Calculated properties

Within r²SCAN+rVV10, monoclinic Hf2ZrSnTe6S2 (P2/m, no. 10) is found to have a mean distance d_avg of the 6 nearest atoms from the Zr site of 2.700 angstrom.